DFT results

crystal & system & functional & result \\
\hline
second transition state in the aqueous cleavage of the Si-F bond of Si(OH)3-F by water & no further explicit waters, etchant at 1 mol/L, associative path; at this point: Si-F breaks and H transfer & ωB97M-V/SMD//B3LYP-D4 & Si-F Wiberg bond order (bond to the leaving group) 0.20; partial charge on the central Si from IAO population analysis 1.96 e; q_IAO(leaving F) -0.72 e \\
the intermediate in the aqueous cleavage of the Si-F bond of Si(SiH3)3-F (a cluster model of silicon after a halogen's etch) by water & 6 further explicit waters, in pure water, associative path; at this point: adduct & ωB97M-V/SMD//B3LYP-D4 & Si-F Wiberg bond order (bond to the leaving group) 0.37; partial charge on the central Si from IAO population analysis 0.58 e; q_IAO(leaving F) -0.68 e; WBI(Si–O, new bond) 0.42 \\